r2SCAN molecular dynamics run on H-passivated Si(111) (one H per top-layer Si) after substitution of I for H at 0.9 nm⁻², recoil ejection of I from the surface, individual trajectory of iodine recoiling perpendicularly outward from the very top of the slab, initial kinetic energy 4.247 eV, 1 I–Si bond to the surface, 0 K, 1.15 nm² cell finished: kinetic energy of I along the surface normal at t = 20.59 fs = 3.58 eV, kinetic energy of I along the surface normal at t = 44.79 fs = 2.55 eV, kinetic energy of I along the surface normal at t = 73.39 fs = 1.60 eV, kinetic energy of I along the surface normal at t = 108.59 fs = 0.89 eV, kinetic energy of I along the surface normal at t = 156.99 fs = 0.60 eV